1. reaction of aqueous [Ba(H$_{2}$O)$_{9}$]2+ with Br- to form [BaBr(H$_{2}$O)$_{7}$]+ and 2 H$_{2}$O: PBE0-D3(BJ)/SMD//B3LYP-D4 with no outer waters (remark: the same calculation in ωB97M-V/SMD missed its lab check; the method's mean absolute error on like measurements is 10.0 log units) common logarithm of the equilibrium binding constant at 25 °C 4.8
2. reaction [Sn(C$_{2}$O$_{4}$)(H$_{2}$O)$_{2}$] + C$_{2}$O$_{4}$²⁻ ⇌ [Sn(C$_{2}$O$_{4}$)$_{2}$]²⁻ + 2 H$_{2}$O in aqueous solution, ligand, in any protonation state: oxalate: LC-ωPBE-D3(BJ)/SMD//B3LYP-D4 with no outer waters (remark: the same calculation in ωB97M-V/SMD missed its lab check; the method's mean absolute error on like measurements is 10.4 log units) common logarithm of the equilibrium binding constant at 25 °C 12.9
3. the aqueous equilibrium [Ti(H2O)6]³⁺ + HPO4²⁻ ⇌ [Ti(H2PO4)(OH)(H2O)4]⁺ + H2O, ligand, in any protonation state: phosphate: ωB97M-V/SMD//B3LYP-D4 with 12 explicit outer waters (remark: this method missed its lab check; the method's mean absolute error on like measurements is 2.5 log units) common logarithm of the equilibrium binding constant at 25 °C 5.5, standard free energy of reaction (ΔG°_r, 25 °C) -31.3 kJ mol⁻¹
4. the aqueous equilibrium [Fe(H3SiO4)(H2O)5]⁺ + H3SiO4⁻ ⇌ [Fe(H3SiO4)2(H2O)4] + H2O, ligand, in any protonation state: silicate: LC-ωPBE-D3(BJ)/SMD//B3LYP-D4 with no outer waters (remark: the same calculation in ωB97M-V/SMD missed its lab check; the method's mean absolute error on like measurements is 10.4 log units) common logarithm of the equilibrium binding constant at 25 °C 7.4
5. [Bi(H$_{2}$O)$_{8}$]³⁺ + C$_{10}$H$_{12}$N$_{2}$O$_{8}$⁴⁻ ⇌ [Bi(C$_{10}$H$_{12}$N$_{2}$O$_{8}$)(H$_{2}$O)$_{2}$]⁻ + 6 H$_{2}$O (aq), ligand, in any protonation state: ethylenediaminetetraacetate: r2SCAN-D4/SMD//B3LYP-D4 with 12 explicit outer waters (remark: the same calculation in ωB97M-V/SMD missed its lab check; the method's mean absolute error on like measurements is 2.9 log units) common logarithm of the equilibrium binding constant at 25 °C 40.8
6. [Ba(H$_{2}$O)$_{9}$]²⁺ + C$_{2}$H$_{4}$O$_{7}$P$_{2}$⁴⁻ ⇌ [Ba(C$_{2}$H$_{4}$O$_{7}$P$_{2}$)(H$_{2}$O)$_{4}$]²⁻ + 5 H$_{2}$O (aq), ligand, in any protonation state: 1-hydroxyethane-1,1-diphosphonate: LC-ωPBE-D3(BJ)/SMD//B3LYP-D4 with no outer waters (remark: the same calculation in ωB97M-V/SMD missed its lab check; the method's mean absolute error on like measurements is 10.4 log units) common logarithm of the equilibrium binding constant at 25 °C 19.8
7. aqueous complexation reaction [Rh(H$_{2}$O)$_{6}$]³⁺ + CH$_{2}$N$_{5}$⁻ = [Rh(CH$_{3}$N$_{5}$)(OH)(H$_{2}$O)$_{4}$]²⁺ + H$_{2}$O, ligand, in any protonation state: 5-aminotetrazolate: ωB97M-V/SMD//B3LYP-D4 with 12 explicit outer waters (remark: this method missed its lab check; the method's mean absolute error on like measurements is 2.5 log units) common logarithm of the equilibrium binding constant at 25 °C 11.7, standard free energy of reaction (ΔG°_r, 25 °C) -66.5 kJ mol⁻¹
8. binding of C$_{2}$H$_{7}$NO to [Cr(C$_{2}$H$_{8}$NO)(OH)(H$_{2}$O)$_{4}$]³⁺ in water to give [Cr(C$_{2}$H$_{7}$NO)(C$_{2}$H$_{8}$NO)(OH)(H$_{2}$O)$_{2}$]³⁺ and 2 H$_{2}$O, ligand, in any protonation state: ethanolamine: PBE0-D3(BJ)/SMD//B3LYP-D4 with 12 explicit outer waters (remark: the same calculation in ωB97M-V/SMD missed its lab check; the method's mean absolute error on like measurements is 3.3 log units) common logarithm of the equilibrium binding constant at 25 °C 7.5
9. the aqueous equilibrium [Ga(H2O)6]³⁺ + C7H4O3²⁻ ⇌ [Ga(C7H4O3)(H2O)4]⁺ + 2 H2O, ligand, in any protonation state: salicylate: r2SCAN-D4/SMD//B3LYP-D4 with no outer waters (remark: the same calculation in ωB97M-V/SMD missed its lab check; the method's mean absolute error on like measurements is 10.1 log units) common logarithm of the equilibrium binding constant at 25 °C 34.5
10. conversion of [Ba(H$_{2}$O)$_{9}$]²⁺ to dissolved [Ba(C$_{2}$H$_{6}$O$_{7}$P$_{2}$)(H$_{2}$O)$_{7}$] in water with uptake of one C$_{2}$H$_{6}$O$_{7}$P$_{2}$²⁻ and loss of 2 H$_{2}$O, ligand, in any protonation state: 1-hydroxyethane-1,1-diphosphonate: PBE0-D3(BJ)/SMD//B3LYP-D4 with no outer waters (remark: the same calculation in ωB97M-V/SMD missed its lab check; the method's mean absolute error on like measurements is 10.0 log units) common logarithm of the equilibrium binding constant at 25 °C 9.7
11. complex formation equilibrium [Mo(H$_{2}$O)$_{6}$]³⁺ + C$_{3}$H$_{2}$O$_{4}$²⁻ ⇄ [Mo(C$_{3}$H$_{2}$O$_{4}$)(H$_{2}$O)$_{4}$]⁺ + 2 H$_{2}$O in aqueous medium, ligand, in any protonation state: malonate: LC-ωPBE-D3(BJ)/SMD//B3LYP-D4 with no outer waters (remark: the same calculation in ωB97M-V/SMD missed its lab check; the method's mean absolute error on like measurements is 10.4 log units) common logarithm of the equilibrium binding constant at 25 °C 24.3
12. substitution of H$_{2}$O in [Mn(H$_{2}$O)$_{6}$]²⁺ by Br⁻ to give [MnBr(H$_{2}$O)$_{5}$]⁺ in water: ωB97M-V/SMD//B3LYP-D4 with no outer waters (remark: this method missed its lab check; the method's mean absolute error on like measurements is 9.3 log units) common logarithm of the equilibrium binding constant at 25 °C 6.6, standard free energy of reaction (ΔG°_r, 25 °C) -37.4 kJ mol⁻¹
13. the aqueous equilibrium [Co(H2O)6]²⁺ + C6H8N3O2⁻ ⇌ [Co(C6H8N3O2)(H2O)3]⁺ + 3 H2O, ligand, in any protonation state: L-histidinate: ωB97M-V/SMD//B3LYP-D4 with 12 explicit outer waters (remark: this method missed its lab check; the method's mean absolute error on like measurements is 2.5 log units) common logarithm of the equilibrium binding constant at 25 °C 12.0, standard free energy of reaction (ΔG°_r, 25 °C) -68.6 kJ mol⁻¹
14. aqueous equilibrium [Ce(H2O)9]⁴⁺ + Br⁻ ⇌ [CeBr(H2O)8]³⁺ + H2O: r2SCAN-D4/SMD//B3LYP-D4 with 12 explicit outer waters (remark: the same calculation in ωB97M-V/SMD missed its lab check; the method's mean absolute error on like measurements is 2.9 log units) common logarithm of the equilibrium binding constant at 25 °C -2.3
15. aqueous equilibrium [Ce(H2O)9]⁴⁺ + C2H6O7P2²⁻ ⇌ [Ce(C2H6O7P2)(H2O)7]²⁺ + 2 H2O, ligand, in any protonation state: 1-hydroxyethane-1,1-diphosphonate: r2SCAN-D4/SMD//B3LYP-D4 with 12 explicit outer waters (remark: the same calculation in ωB97M-V/SMD missed its lab check; the method's mean absolute error on like measurements is 2.9 log units) common logarithm of the equilibrium binding constant at 25 °C 13.8
16. C$_{2}$H$_{4}$NO$_{2}$⁻ binding to [Fe(C$_{2}$H$_{4}$NO$_{2}$)$_{2}$(H$_{2}$O)$_{2}$]⁺ in water to give [Fe(C$_{2}$H$_{4}$NO$_{2}$)$_{3}$] with release of 2 H$_{2}$O, ligand, in any protonation state: glycinate: ωB97M-V/C-PCM//B3LYP-D4 with no outer waters (remark: the same calculation in ωB97M-V/SMD missed its lab check) common logarithm of the equilibrium binding constant at 25 °C 21.0